Calculated properties

According to hybrid DFT (HSE06), As on N's site next to a vacancy of N in wurtzite GaN (space group P63mc) (net spin 0 μB at charge +1 and 1 μB at charge 0, in a metastable form at charge +1) (remark: such values missed their lab check) has a ΔE$_{rel}$ at q = +1, initial geometry q = 0 of 0.76 eV, a Huang–Rhys factor S for relaxation in charge state +1 from the geometry of charge state 0 of 28, a ħω_eff, charge state q = +1, along the +1/0 configuration coordinate of 23 meV, a ΔE$_{rel}$ at q = 0, initial geometry q = +1 of 0.73 eV, a Huang–Rhys factor S for relaxation in charge state 0 from the geometry of charge state +1 of 26 and a ħω_eff, charge state q = 0, along the +1/0 configuration coordinate of 24 meV.
At the LDA on r2SCAN+rVV10 geometries level, a shorted capacitor of polar (Pca21) Hf0.5Zr0.5O2 (111) between Pt(111) electrodes (6 cation planes thick, ordered alloy, fcc Pt strained to fit the film, abrupt single-domain model, polarization counted from cubic fluorite, with 1/2 O removed for each outermost cation at its top interface, polarized away from the top interface) (remark: not checked against measurements) shows an out-of-plane electric field in the film (negative when opposite to the polarization) of 1.4 MV/cm.
According to LAK on r2SCAN geometries, an O atom (bonded to 4 Zn; to 5 Zn without the defect; 3.06 Å from the defect) at interstitial H (charge -1; as a hydroxyl; nearest metals Zn at 2.5 Å, Zn at 2.6 Å, Zn at 2.7 Å, Zn at 2.8 Å and Zn at 2.9 Å) in a-GaZnO (Ga:Zn = 1:5) (remark: such values missed their lab check; a learned potential made the glass; metals trap two of the electrons, and in HSE06 such forms are almost never as stable as charge +1; includes a lasting rearrangement of the glass) has an oxygen-17 quadrupolar coupling C_Q of -2.08 MHz.
At the ωB97M-V/SMD//B3LYP-D4 level, the fourth transition state in the aqueous cleavage of the Si-N bond of Si(OSiH3)2(NH2)-NHSiH3 (a cluster model of silicon oxynitride) by HF2⁻ with NH4⁺ (3 further explicit waters, etchant at 1 mol/L, its parts already together, associative path; at this point: Si-N breaks) shows a Wiberg bond index (WBI) for the Si-N bond to the departing group of 0.06, a central Si atomic charge (IAO) of 1.93 e and a partial charge on the leaving nitrogen from intrinsic atomic orbital analysis of -1.00 e.
According to DFT (r2SCAN), InGaZnO$_4$ (R3m) with [Nb_Ga] = 4.9×10²⁰ cm⁻³ (4% of all Ga sites) (crystal with Ga and Zn in separate layers, periodic array of neutral dopants, at the undoped r2SCAN lattice, site symmetry m, no spin-orbit coupling) (remark: the same calculation in HSE06 missed its lab check) has an optical effective mass for E ∥ c (pure host, rigid bands, equal electron count) of 0.424 m_e and a Drude effective mass transverse to the c axis of the dopant-free host with the same number of electrons in rigid bands of 0.411 m_e.
According to r2SCAN+rVV10, Li$_{Zn}$ in ordered Mg$_{0.5}$Zn$_{0.5}$Se (space group P$\bar{4}$m2, tetragonal) (an ordered alloy) has a lithium Bader net charge at a total defect charge of -1 of 0.88 e.
At the DFT (r2SCAN) level, an In atom (bonded to 5 O; to 6 O without the defect; 2.01 Å from the defect) at an O vacancy (charge 0; the missing O was bonded to 3 In; nearest metals In at 1.7 Å, In at 1.9 Å, In at 2.0 Å, In at 3.6 Å and Zn at 3.7 Å) in amorphous In-Ga-Zn oxide (In:Ga:Zn = 3:1:1) (remark: such values missed their lab check, which had only other elements; a learned potential made the glass) shows a ¹¹⁵In nuclear quadrupole coupling constant (C_Q) of 182 MHz and an electric-field-gradient (EFG) asymmetry η of 0.50.
At the HSE06 on r2SCAN geometries level, indium on the aluminum site at the undissociated basal-plane screw dislocation in AlN (space group P6$_3$mc, hexagonal) (Burgers vector 1/3⟨11-20⟩, line along ⟨11-20⟩, core structure: shuffle set, in the middle of a six-membered ring, one defect per 12.4 Å of line) (remark: the same calculation in r2SCAN missed its lab check in Si) shows a dislocation binding energy of the defect with charge 0, positive if attractive of 1.03 eV.
According to HSE06 (relaxed in HSE06), F_O in amorphous In-Ga-Zn-O (In:Ga:Zn = 4:2:3) (at an O site originally bonded to Ga at 1.80 Å, Zn at 1.89 Å, In at 2.14 Å) (remark: a learned potential made the glass; not checked against measurements; one site in one model) has a Fermi level, counted upwards from the conduction band minimum, at which the ion takes two electrons and parts into a neutral O vacancy and a distant ion (charge +1) of 0.53 eV.
At the DD-r2SCAN level, Ta$_{i}$ in α-Al$_2$O$_3$ (net spin 2 μB at charge -1 and 1 μB at charge -2, in a metastable form at charge -1) (remark: one charge is never the lowest (negative U); such values missed their lab check) shows a ΔE$_{rel}$ at q = -1, initial geometry q = -2 of 1.26 eV, a Huang–Rhys factor S for relaxation in charge state -1 from the geometry of charge state -2 of 24, a ħω_eff, charge state q = -1, along the -1/-2 configuration coordinate of 43 meV, a ΔE$_{rel}$ at q = -2, initial geometry q = -1 of 1.23 eV, a Huang–Rhys factor S for relaxation in charge state -2 from the geometry of charge state -1 of 24 and a ħω_eff, charge state q = -2, along the -1/-2 configuration coordinate of 41 meV.
At the DFT (PBEsol) level, NaCl (space group Fm$\bar{3}$m, cubic) (in shear on (111) along [11-2], other stresses relaxed) (remark: past the first instability in r2SCAN) shows a true shear stress at a shear strain of 49% of 4.53 GPa.
According to optB88-vdW//rev-vdW-DF2, the Si$_2$H$_6$* → 2SiH$_3$* step on Si-terminated NiSi$_2$(111) + 9.5 Cl/nm² (1.15 nm² cell) (remark: the same calculation in rev-vdW-DF2 missed its lab check on clean surfaces' barriers; the surface itself rearranges; the layer rearranges into a higher form than its reference, and a lower one may exist; no saddle, and the path may rise further) has a barrier along the proposed path, relative to the adsorbed reactant of 3.49 eV, a maximum of the proposed path's energy profile (separately adsorbed products set to zero) of 2.47 eV and an apparent barrier along the proposed path, referenced to the gas-phase reactant of 3.11 eV.
At the HSE06 on r2SCAN geometries level, a Ga atom (with a share of the trapped electrons; neighbours O at 1.89 and 1.95 Å; H at 1.62 Å; nearest metal In at 2.61 Å; 1.59 Å from the defect) at an O vacancy with one H 2.6 Å away (charge -1; as H on metal; the missing O was bonded to 1 In, 1 Ga and 1 Zn; the metals nearest to the vacant site are In at 1.5 Å, Ga at 1.6 Å, Ga at 2.6 Å, Ga at 3.5 Å and Ga at 3.6 Å) in InGaZnO$_4$ (amorphous) (remark: such values missed their lab check; a learned potential made the glass; the structure isn't a minimum in HSE06; metals trap two of the electrons, and in HSE06 such forms are almost never as stable as charge +1) shows a ⁷¹Ga NMR quadrupolar coupling parameter C_Q of -23.8 MHz and an electric-field-gradient (EFG) asymmetry η of 0.81.
At the DFT (r2SCAN) level, S on P's site at the Ga core of the Lomer edge dislocation in GaP (space group F-43m) (Burgers vector 1/2⟨110⟩, line along ⟨110⟩, glide plane (001), core structure: 5/7 ring, one defect per 15.4 Å of line) (remark: this method missed its lab check in Si; includes the potential of a charged line, which depends on the cell; the crystal between the cell's cores is strongly sheared) shows a defect–dislocation binding energy at E$_F$ = E$_V$ + 0.34 eV, positive for attraction of 0.98 eV and a defect–dislocation binding energy at E$_F$ = E$_V$ + 1.14 eV, positive for attraction of 0.98 eV.
At the RPBE//rev-vdW-DF2 level, Ni(PF$_3$)$_4$_ad on the NiAl(110) facet terminated by both Al and Ni and already bearing CH$_3$ at a surface density of 2.4 nm⁻² (1.64 nm² cell) (remark: the same calculation in rev-vdW-DF2 missed its lab check on clean surfaces) shows a chemisorption or physisorption energy (negative if bound) of 0.24 eV and a coverage-induced change in adsorption energy from the clean surface (positive if weaker) of 0.06 eV.
According to r2SCAN ΔSCF, an O atom (bonded to 1 Al at 1.84 Å and 3 W at 2.10 to 2.21 Å; 3.3 Å from the defect's centre; 1.3 Å outside the electrode's outer plane) at an O vacancy (1.4 Å outside the electrode's outer plane) in a stack of W(110)/amorphous Al$_2$O$_3$/W(110) with an excess of 6.2 O atoms nm⁻² (remark: atoms' shifts narrowly missed their lab check; one small model of the interface; the stack has a lower, rebuilt form; the shift's zero is unsure by a few tenths of an eV) has an E$_B$(O 1s) − ⟨E$_B$⟩(O 1s in defect-free amorphous Al$_2$O$_3$, 3–5.5 Å from the metal) of -0.63 eV.
At the r2SCAN+rVV10 level, the reaction Si-H + H2 → Si-H + H2 of one molecule with one Si-H bond in non-crystalline SiCN hydrogenated to 21 at.% H (cell formula Si$_{46}$N$_{32}$C$_{26}$H$_{28}$) (at one 1.46 Å bond picked for a low product, with the attacked Si bonded to 1 H, 2 N and 1 C, and the leaving H to 1 Si, at the transition state) (remark: the glass is a bond-switching model; other bonds change too) shows a partial charge of the attacked silicon from Bader analysis of 2.96 e, an atoms-in-molecules (AIM) net charge of the leaving hydrogen of -0.50 e, a Bader charge of the molecule's attacking hydrogen of -0.31 e and an AIM charge on the hydrogen atom being transferred of 0.06 e.
At the DFT (r2SCAN) level, La migration by the vacancy mechanism in CuAl2 (space group I4/mcm) (on Al's site, paired with a vacancy of Al) (remark: this method missed its lab check; an upper bound) shows an activation energy of diffusion at a fixed vacancy concentration of 0.60 eV.
At the rev-vdW-DF2 with HSE06 band edges level, Sr$_{Dy}$ in Dy$_2$O$_3$ (space group Ia$\bar{3}$, cubic) (on the 8a site with 6 O neighbours at a mean 2.28 Å, with the pure elements as reservoirs) (remark: the guest's 4f shell is frozen; not checked against measurements) shows a formation energy ΔE$_f$ with the Fermi level at the center of the bandgap of 2.57 eV and a most stable charge state with the Fermi level at midgap of -1 e.
At the HSE06 ΔSCF on r2SCAN+rVV10 geometries level, an F atom (in C5H2F6O2; bonded to C; one of 6 alike) of reacted hexafluoroacetylacetone (enol) (turned into C5H3F6O3 (with OH from the slab, on Ge)) on Ge(100)-(2×1) with every dimer capped by one OH and one H, the OH groups aligned on one side of the row (coverage 0.78 per nm²) (remark: not checked against measurements; other products may be lower) shows a F 1s binding energy shift with respect to F bonded to C in Hhfac vapor, average of 6 like atoms of -2.04 eV.
According to LC-ωPBE-D3(BJ)/SMD//B3LYP-D4, the cleavage of the Ti–O bond by H$_3$PO$_4$ in water for the Ti(OH)$_3$-OTi(OH)$_3$ cluster model of TiO$_2$ (4 further explicit waters, etchant at 1 mol/L, a path on which the metal first binds the new group) (remark: this method missed its lab check; the change with temperature is unreliable; a lower path may exist; the metal has fewer neighbors than in many solids, so may react far more easily than its film; the metal may hold too few waters; ωB97M-V's barriers on metals are below measured ones; forms with a further bridge, which can be much lower, were left out) has a per-bond log10 TST rate (rate in s⁻¹) for 1 M etchant at T = 80 °C of 6.3 and a per-bond log10 TST rate (rate in s⁻¹) for 1 M etchant at T = 160 °C of 7.6.
At the PBEsol ΔSCF on r2SCAN+rVV10 geometries level, a surface Hf atom (bonded to 6 O, and to O of the adsorbate; 1.1 Å below the adsorbate-free surface's top heavy atom) beside adsorbed atomic O on hydroxylated monoclinic HfO2(001), with 7.6 bridging OH per nm² (coverage 0.95 per nm²) (remark: its lab check passed, but had no case like this; less sure for a transition metal in a compound) shows a binding energy offset of the hafnium 4f7/2 photoemission peak from the substrate's own peak of 0.12 eV.
According to DFT (r2SCAN), the Si$_{C}$–Ti$_{Si}$ complex in 4H-SiC (4H polytype, charge +3, Cs symmetry, atom: the defect's Si, with 4 C, 1 Ti and 3 Si as neighbours) (remark: the ground state's spin is unsure) has a largest principal self-force constant with all other atoms frozen of 33.5 eV/Å², a self-force constant along the middle principal axis with the rest of the lattice frozen of 27.8 eV/Å² and a minimum principal value of the onsite force-constant tensor Φ$_{ii}$ (all other atoms clamped) of 23.6 eV/Å².
At the harmonic transition-state theory on optB88-vdW//rev-vdW-DF2 level, CHCHC* → CHC* + CH* on Si-precovered (14.4 nm⁻²) Ru/Si-terminated CsCl-type RuSi(110) (0.97 nm² cell) (remark: the same calculation in rev-vdW-DF2 missed its lab check on clean surfaces' barriers; the surface itself rearranges; an adsorbed state may be short-lived; the barrier may be far too high, as the path may not begin at the reactant's lowest pose; the products may have a lower form, or attract) shows a common logarithm of the rate constant of the back reaction in s⁻¹ per site, at 300 °C and unit coverages of -5.3.